compound	case	theory	remark	result
reaction Rh(C2H4)2(acac)* → Rh(C2H4)2* + acac* on Rh(211) precovered with 1.7 acac per nm²	1.78 nm² cell, acac: acetylacetonate	r2SCAN+rVV10//rev-vdW-DF2	the same calculation in rev-vdW-DF2 missed its lab check on clean surfaces' barriers; a lower path may have been missed; DFT didn't follow the whole path; the slab's lower magnetic state isn't used	intrinsic activation energy of the surface step, from the adsorbed reactant 0.69 eV
NH$_3$* → NH$_2$* + H* on Mo(110) precovered with 1.8 CH$_2$CHCHCH$_2$/nm²	1.12 nm² surface supercell	RPBE//rev-vdW-DF2	the layer has a lower arrangement that the search missed	intrinsic activation energy of the surface step, from the adsorbed reactant 0.84 eV; reverse barrier referenced to the products adsorbed separately 1.72 eV; transition-state energy relative to that on the clean surface, both referenced to the gas phase 0.18 eV
CH$_3$OH* → CH$_3$O* + H* on Ru(0001) precovered with 5.9 CO/nm²	1.02 nm² surface supercell	optB88-vdW//rev-vdW-DF2	the same calculation in rev-vdW-DF2 missed its lab check on clean surfaces' barriers	intrinsic activation energy of the surface step, from the adsorbed reactant 1.04 eV; reverse barrier referenced to the products adsorbed separately 1.45 eV; transition-state energy relative to that on the clean surface, both referenced to the gas phase -0.03 eV
SiH$_2$Cl$_2$* → SiH$_2$Cl* + Cl* step on a CoSi(100) slab with Co/Si termination and 3.2 Me-amd per nm² already adsorbed	1.56 nm² cell, Me-amd: N,N'-dimethylacetamidinate	RPBE//rev-vdW-DF2	it may split as it lands; the layer has a lower arrangement that the search missed; the reactant is unbound in this method, so this means little	intrinsic activation energy of the surface step, from the adsorbed reactant 1.92 eV